HSE06 hybrid DFT run on orthorhombic Mo2N6W in C222, #21 (remark: doubtful: it includes the strain energy of another functional's geometry) finished: ΔH_mix relative to WN2 (P6422) and MoN2 (P6422) = 2.757 meV/atom